Computed values

Q: What does RPBE give for the Σ53 (950)[001] symmetric tilt grain boundary in bcc Mo (remark: not checked against measurements)?
A: The work of separation is 3.81 J/m².

Q: What does RPBE give for the Σ3 (112)[1-10] symmetric tilt grain boundary in CsCl-type RuAl (remark: not checked against measurements)?
A: The work of separation is 4.15 J/m².

Q: What does RPBE give for hcp Ru (112̄4)[11̄00] symmetric tilt grain boundary (remark: not checked against measurements)?
A: The work of separation is 4.22 J/m².

Q: What does RPBE give for the Σ19 (532)[1̄11] symmetrical tilt grain boundary in body-centered cubic tungsten (remark: not checked against measurements)?
A: The work of separation is 4.62 J/m².

Q: What does r2SCAN meta-GGA give for the symmetric Σ17 (334) [11̄0] tilt grain boundary in face-centered cubic copper (remark: not checked against measurements; a lower structure may exist; may depend on the cell's size)?
A: The work of separation is 2.83 J/m².

Q: What does RPBE give for the Σ31 (651)[-111] symmetric tilt grain boundary in fcc Rh (remark: not checked against measurements)?
A: The work of separation is 3.10 J/m².

Q: What does r2SCAN meta-GGA give for fcc Ir Σ3 (552)/(112) [11̄0] asymmetric tilt grain boundary (remark: not checked against measurements)?
A: The work of separation is 5.17 J/m².

Q: What does r2SCAN meta-GGA give for the Σ53 (950)[001] symmetric tilt grain boundary in fcc Al (remark: not checked against measurements)?
A: The work of separation is 1.64 J/m².

Q: What does r2SCAN meta-GGA give for the Σ13 (510)[001] STGB in CsCl-type NiAl (remark: not checked against measurements)?
A: The work of separation is 3.69 J/m².

Task: estimate the r2SCAN meta-GGA result for the Σ3 (551̄)_1/(117)_2 ATGB (rotation axis [11̄0]) in diamond-cubic C (remark: not checked against measurements; may not be converged; the boundary was relaxed in a higher electronic state).
Answer: work of separation 7.98 J/m²

Task: estimate the RPBE result for the Σ7 (312) twin boundary in B20 CoSi (remark: not checked against measurements).
Answer: work of separation 3.10 J/m²